DFT results

[the study of a defect in HSE06 (with r2SCAN+rVV10's lattice and size correction)] MgAlTe2I in I-42d, Ge on Al's site: Ge donor level below the conduction band minimum (HSE06) = 1.47 eV, acceptor transition level of the defect above the valence band maximum (HSE06) = 1.51 eV, HSE06 ionization energy of the deepest defect level, measured from the nearer band edge = 1.16 eV